Rb2InBr5 (#123) by DFT (r2SCAN) => formation energy -1.6 eV per atom
Si2CGe (#115) by DFT (r2SCAN) => formation energy 0.2 eV per atom
NbAu3 (#59) by DFT (PBEsol) => formation energy -0.1 eV per atom
SiO2 (I-42d) by DFT (PBEsol) => formation energy -2.9 eV per atom; vs measured: SiO2 (alpha, P3121): formation enthalpy = -910.94 kJ/mol (298 K)
Sr2CuGa (#160) by DFT (PBEsol) => formation energy -0.2 eV per atom
Al4S4BrClI2 (P1) by r2SCAN+D3(BJ)-ATM => formation energy -1.3 eV per atom
lithium silicofluoride (#162) by optB86b-vdW => formation energy -3.2 eV per atom; vs measured: Li2SiF6 (P321): formation enthalpy = -704.4 kcal/mol (298 K)
CaYZn2Ga4 (#38) by DFT (r2SCAN) => formation energy -0.5 eV per atom
MnPt7 (#139) by r2SCAN-L => formation energy -0.2 eV per atom
Ti4RhAg (#123) by hybrid DFT (HSE06) (remark: doubtful: it includes the strain energy of another functional's geometry) => formation energy -0.4 eV per atom
Lu3BiO3 (#12) by hybrid DFT (HSE06) => formation energy -2.9 eV per atom
Ba2IBr3 (#115) by r2SCAN+D3(BJ) => formation energy -2.6 eV per atom
LaNiRuGe2 (#119) by BLYP (remark: doubtful: it includes the strain energy of another functional's geometry) => formation energy -0.5 eV per atom
half-Heusler LuNiSb by DFT (r2SCAN) => formation energy -1.0 eV per atom
SnHf4O9 (#5) by hybrid DFT (HSE06) (remark: doubtful: it includes the strain energy of another functional's geometry) => formation energy -3.1 eV per atom
Co4Ni5 (#139) by DFT (PBEsol) => formation energy 0.0 eV per atom
Ba2SrSb2 (#164) by hybrid DFT (HSE06) (remark: doubtful: it includes the strain energy of another functional's geometry) => formation energy -1.2 eV per atom
MgZn3S3Te (Pmn21) by hybrid DFT (HSE06) => formation energy -1.0 eV per atom
Sr3OSe2 (#164) by DFT (r2SCAN) => formation energy -2.4 eV per atom
RaAlInBr6 (#146) by r2SCAN+D3(BJ)-ATM+SOC => formation energy -1.6 eV per atom
HfPt3B (#221) by DFT (PBEsol) => formation energy -0.4 eV per atom
Ni4ZnCuAl2 (#65) by hybrid DFT (HSE06) => formation energy -0.4 eV per atom
TiWC (Pmn21) by WC (remark: doubtful: it includes the strain energy of another functional's geometry) => formation energy -0.6 eV per atom
Hf3SeS2 (Cmcm) by PET-MAD-S 1.6 (machine-learned potential) => formation energy -1.4 eV per atom